DFT results

zirconium disulfide (ZrS2), thin (001)-oriented layer, ~13 Å thick, outermost S replaced by O | HISS+SOC | calculated minimum direct energy gap: 1.731 eV
WS2O in Cmme, #67 | r²SCAN | theoretical density: 4.579 g/cc | mean NN distance: 2.058 Å | unit cell dimension a: 7.242 Å | b-axis lattice constant: 9.134 Å | lattice parameter c: 5.788 Å | mean shortest distance from O to any other atom: 1.886 Å
(11-20)-oriented PdNi5 surface in P-6m2, #187, t_film = 3.8 Å | vdW-DF-C09 | E_vac − EF: 4.51 eV
Hf2ZrSnO8 in P-42m, #111 | GGA-PBEsol (remark: doubtful: two programs disagree under PBEsol) | conduction-band effective mass: 0.88 m₀
Cm3CdO4 in R-3m, #166, neutral vacant cadmium site (Va_{Cd}), 32-atom supercell | HSE12 | total spin moment ms of the cell: 0.030 μ_B | largest local spin magnetic moment μ_spin: 6.618 μ_B
SrMg2In9 in P4/mmm, #123, gold-on-magnesium substitution (Au_{Mg}), substitution level 1/8 | HSE | density of states within about 0.4 eV of the Fermi energy: 0.375 states/eV per atom
HgZn2S3 in R3, #146, neutral vacant sulfur site (Va_{S}) (site 1 of 4), 24-atom supercell, referenced to the pure elements | mBEEF (remark: doubtful: it includes the strain energy of another functional's geometry) | defect formation energy: 1.58 eV
mullite-type Bi2Fe4O9, zinc-on-bismuth substitution (Zn_{Bi}), substitution level 1/4 | r²SCAN (remark: not the ground state) | total spin moment ms of the cell: 39 μ_B | largest local spin magnetic moment μ_spin: 4.022 μ_B
LiCaSb in Pnma, #62, magnesium-on-lithium substitution (Mg_{Li}), substitution level 1/8 | HSE (remark: doubtful: it includes the strain energy of another functional's geometry) | substitution energy E_sub: 1.35 eV
SrScHfPt2 in I-4m2, (100) surface, 4.5 Å film | r2SCAN+SOC | surface energy: 1.28 J/m^2
PtSnS4 in C2/m, #12 | HSE06+D3(BJ) | cell volume per atom: 19.7 Å³/atom
V7Co in I4/mmm, #139 | GGA-PBEsol (remark: without LO-TO splitting) | highest-frequency Γ mode without LO–TO splitting: 314 cm⁻¹
AcScO3 in Imma, Zr substituting for Ac, 1 in 8 | GGA-PBEsol | total spin moment ms of the cell: 1 μ_B
La2Pt3Zn4In in P-4m2, #115 | N12 | density of states within about 0.4 eV of the Fermi energy: 0.586 states/eV per atom
Nb5Si3 in Fmmm | rMS-RPBEl | density of states within about 0.4 eV of the Fermi energy: 0.412 states/eV per atom
Nb2CrMn in P4/mmm, #123, neutral vacant manganese site (Va_{Mn}), 32-atom supercell, referenced to the pure elements | HSE (remark: doubtful: it includes the strain energy of another functional's geometry) | defect formation energy: 1.18 eV